First-principles data

formula; space group; theory; result
Pd₈TaTi₂; C2/m, No. 12; r2SCAN meta-GGA; "lightness (L*) 79; a* coordinate in CIELAB color space 0.00; CIELAB yellow-blue coordinate b* 1; CIELAB chroma 1"
Ag₂RhSr₄; C2/m, No. 12; r2SCAN meta-GGA; "interband part of Im ε(ω) at a photon energy of 0.5 eV 48; interband part of Im ε(ω) at a photon energy of 0.75 eV 32; interband part of Im ε(ω) at a photon energy of 1 eV 25; interband part of Im ε(ω) at a photon energy of 1.25 eV 22; interband part of Im ε(ω) at a photon energy of 1.5 eV 15; interband part of Im ε(ω) at a photon energy of 2 eV 9.9"
In₄IrCa; Pmma, No. 51; r2SCAN meta-GGA; "Ir–In nearest-neighbor distance 2.62 Å; Ca–Ir nearest-neighbor distance 3.03 Å"
Ru₅Ta₂ScB₂; Cmmm, No. 65; r2SCAN meta-GGA; "Sc-site Vzz -1.89 ×10²¹ V/m²; ηQ(Sc) 0.87; Sc quadrupolar coupling magnitude 10.0 MHz; highest nuclear quadrupole resonance frequency of scandium 1.98 MHz"